r2SCAN predicts that ZrCo2Si2 (I4/mmm) has an rms Fermi velocity of 4.96 10⁵ m/s, a plasma frequency for light polarized along a of 3.76 eV, a b-axis plasma frequency of 3.76 eV and a plasma frequency for light polarized along c of 5.58 eV.
r2SCAN gives monoclinic MnIr2 (Cm) an rms Fermi velocity of 3.24 10⁵ m/s, a plasma frequency for light polarized along a of 2.60 eV, a b-axis plasma frequency of 4.57 eV and a plasma frequency for light polarized along c of 2.76 eV.
r2SCAN predicts that rhombohedral Fe3Co4Al (R-3m) has an rms Fermi velocity of 9.87 10⁵ m/s, a plasma frequency for light polarized along a of 5.93 eV, a b-axis plasma frequency of 5.93 eV and a plasma frequency for light polarized along c of 5.64 eV.
r2SCAN gives WRe2Rh3 (P2/c) an rms Fermi velocity of 5.86 10⁵ m/s.
r2SCAN gives hexagonal Ta2OsAl3 (P6_3/mmc) an rms Fermi velocity of 3.59 10⁵ m/s, a plasma frequency for light polarized along a of 3.44 eV, a b-axis plasma frequency of 3.44 eV and a plasma frequency for light polarized along c of 3.58 eV.
r2SCAN gives orthorhombic Re2MnOsIr4 (Pmma) an rms Fermi velocity of 3.60 10⁵ m/s, a plasma frequency for light polarized along a of 4.60 eV, a b-axis plasma frequency of 4.67 eV and a plasma frequency for light polarized along c of 1.94 eV.
r2SCAN gives tetragonal WRu2Ir (P4/mmm) an rms Fermi velocity of 5.60 10⁵ m/s, a plasma frequency for light polarized along a of 6.27 eV, a b-axis plasma frequency of 6.27 eV and a plasma frequency for light polarized along c of 6.13 eV.
r2SCAN gives hexagonal Laves phase MoBe2 an rms Fermi velocity of 4.06 10⁵ m/s, a plasma frequency for light polarized along a of 3.33 eV, a b-axis plasma frequency of 3.33 eV and a plasma frequency for light polarized along c of 4.47 eV.
r2SCAN predicts that cubic MnFe3Co4 (Im-3m) has an rms Fermi velocity of 8.82 10⁵ m/s, a plasma frequency for light polarized along a of 5.55 eV, a b-axis plasma frequency of 5.55 eV and a plasma frequency for light polarized along c of 5.55 eV.
r2SCAN predicts that Mo4Si7 (P-4c2) has an rms Fermi velocity of 2.44 10⁵ m/s, a plasma frequency for light polarized along a of 2.45 eV, a b-axis plasma frequency of 2.45 eV and a plasma frequency for light polarized along c of 1.46 eV.
r2SCAN gives YRu2Si2 (I4/mmm) an rms Fermi velocity of 5.87 10⁵ m/s, a plasma frequency for light polarized along a of 4.25 eV, a b-axis plasma frequency of 4.25 eV and a plasma frequency for light polarized along c of 5.55 eV.